{"compound": "polar orthorhombic HfO₂", "space_group": "#29", "system": "La–vacancy complex (La(Hf)–V(O)), charge 0, spin 1/2, on the O site with 3 Hf at a mean 2.10 Å, about C1 symmetry, nucleus: Hf with 6 O at 2.04 to 2.20 Å, with the most spin", "method": "HSE06", "remark": "hardly checked against measurements for such a metal; the electron may be partly the host's own; the orbital term is left out, and may be large; the isotropic part lacks core polarization", "¹⁷⁷Hf principal hyperfine coupling constant (smallest in magnitude) [MHz]": 151, "¹⁷⁷Hf principal hyperfine coupling constant (middle by magnitude) [MHz]": 153, "principal component of A(¹⁷⁷Hf) with the largest absolute value [MHz]": 188}
{"compound": "hafnon (HfSiO₄)", "system": "B–vacancy complex (B(Si)–V(O)), charge +2, spin 1/2, about Cs symmetry, nucleus: Hf with 8 O at 2.10 to 2.26 Å, 4.15 Å from the atom with the most spin, mean of 2 alike", "method": "HSE06", "remark": "the isotropic part lacks core polarization", "¹⁷⁷Hf principal hyperfine coupling constant (smallest in magnitude) [MHz]": -1.65, "¹⁷⁷Hf principal hyperfine coupling constant (middle by magnitude) [MHz]": -1.71, "principal component of A(¹⁷⁷Hf) with the largest absolute value [MHz]": -1.89}